wurtzite AlN (P6₃mc), O(N)-Si(Al) associate, charge +1, spin 1/2, about Cs symmetry, nucleus: Al with 4 N at 1.87 to 1.92 Å, 3.02 Å from the atom with the most spin, mean of 2 alike / HSE06 (remark: this charge is never the stable one; the isotropic part lacks core polarization) / a_iso(²⁷Al) 30.2 MHz / b(²⁷Al) = (A_∥ − A_iso)/2 1.75 MHz